Simulation summary

crystal, space group, system, method, remark, result
amorphous In-Ga-Zn-O (In:Ga:Zn = 4:2:3), -, "O atom (bonded to 1 In and 2 Ga; 3.68 Å from the defect) at an O vacancy (charge +2; the missing O was bonded to 3 In; nearest metals In at 2.3 Å, In at 2.4 Å, In at 2.7 Å, Ga at 3.0 Å and Zn at 3.1 Å)", HSE06 on r2SCAN geometries, such values missed their lab check; a learned potential made the glass; includes a lasting rearrangement of the glass, ¹⁷O C_Q 3.84 MHz
amorphous SiO2 of low density, -, "one Xe atom, at one cell's lowest site, centred 3.75 Å from the nearest atom of the undisturbed glass, closest contact Xe to O 3.76 Å, at rest", r2SCAN+rVV10, the glass is a bond-switching model, harmonic vibrational frequency of the guest's highest mode with the glass atoms frozen 30 1/cm; 2nd highest harmonic normal-mode frequency of the gas species with the glass network fixed 20 1/cm; 3rd highest harmonic frequency of the guest (host atoms fixed) 10 1/cm
gas-phase reaction C6H5NH2 + Si(OH)3(Si(OH)3) → SiH(OH)3 + Si(OH)3(NHC6H5), -, "second reactant: a molecular model of an oxygen vacancy, which is an Si-Si bond; surface modeled: silica", ωB97X-D3(BJ), -, reacting H-N bond length in reactant 1 1.01 Å; Mayer bond index for the H-N bond that reacts in the first reactant 0.98; d(Si–Si) of the reacting bond in the second reactant 2.32 Å; bond order (Mayer) of the second reactant's Si-Si bond involved in the reaction 0.88; reaction-site Si charge in the second reactant from Hirshfeld population analysis 0.42 e
intrinsic stacking fault (ISF) on (111) in random fcc Ag₀.₇₅Mg₀.₂₅, -, segregation-free, r2SCAN, this method missed its lab check, areal fault energy 4.3 mJ/m²
amorphous In-Ga-Zn-O (In:Ga:Zn = 3:1:2), -, "Zn atom (bonded to 5 O; to 6 O without the defect; 2.51 Å from the defect) at an O vacancy (charge 0; the missing O was bonded to 1 In and 3 Zn; nearest metals In at 1.7 Å, Zn at 2.0 Å, Zn at 2.3 Å, Zn at 2.5 Å and Zn at 3.4 Å)", LAK on r2SCAN geometries, such values missed their lab check; a learned potential made the glass; it may ionize in a larger cell, QCC C_Q for Zn-67 26.9 MHz
zinc-blende SiGe, -, "Hᵢ, an ordered alloy, charge +1, C3v symmetry, atom: the defect's H, with 1 Si and 1 Ge as neighbours", r2SCAN, -, Si–H–Ge bond angle 179 deg
clean (110) surface of W, -, "reaction SiMe3* → SiMe2* + Me* (further dissociation; following SiMe3(NMe2) → SiMe3* + NMe2*; the grafted Si is bonded to three W of the surface), 1.13 nm² surface cell", r2SCAN+rVV10, -, ZPE correction to the barrier -0.02 eV; ΔZPE of reaction -0.03 eV
"h-BN-like Al₀.₈₃Sc₀.₁₇N with 16.7% Ga substitution on the cation sublattice, layers constrained to be planar", -, "0 GPa, Al₃₂Sc₈Ga₈N₄₈ quasirandom supercell, single configuration", r2SCAN+rVV10, the same calculation in HSE06 missed its lab check, theoretical band gap (counting any defect levels) 2.7 eV
o-hafnium(IV) oxide, #29, "Snᵢ, in the lowest-energy configuration along its migration path", r2SCAN, a rival form or path lies close; not checked against measurements, Ω_rel at q = 0 28.9 Å³
gas-phase dissociative electron attachment e⁻ + GaMe2(PH3) → GaMe(PH3)⁻ + CH3, -, -, CCSD(T)//ωB97X-D3(BJ), not checked against measurements; a structure keeps a stray imaginary mode, minimum energy thermochemically required for the reaction at 0 K 1.60 eV
gaseous SiCl2(OSiH3), -, name: dichloro(siloxo)silicon, ωB97X-D3(BJ), -, minimum Si–Cl distance between central atom and ligand 2.046 Å; maximum centre-to-ligand Si–Cl distance 2.057 Å; Si–O distance (center to ligand) 1.618 Å; Cl-Si-Cl angle (at the central atom) 109 degrees; Cl-Si-O angle (at the central atom) 109 degrees
gas-phase dissociative ionization e⁻ + TaCl3(OiPr) → TaCl3 + OiPr⁺ (rearranged) + 2 e⁻, -, -, PBE0-D3(BJ)//ωB97X-D3(BJ), not checked against measurements; a ground state's spin is unsure, minimum energy thermochemically required for the reaction at 0 K 10.23 eV